Calculated properties

At the PBE+D3 level, Na<sub>2</sub>Bi<sub>2</sub>Se<sub>3</sub>S in Imm2, No. 44 (remark: doubtful: it includes the strain energy of another functional's geometry) shows a ΔH<sub>mix</sub> relative to NaBiS<sub>2</sub> (I41/amd) and NaBiSe<sub>2</sub> (I41/amd) of 8.148 meV per atom. According to SevenNet-l3i5 (machine-learned potential), NaBiSeS in I4<sub>1</sub>md, No. 109 (remark: doubtful: the cell and its end members may not have kept one structure) has a ΔH<sub>mix</sub> relative to NaBiS<sub>2</sub> (I41/amd) and NaBiSe<sub>2</sub> (I41/amd) of 9.055 meV per atom.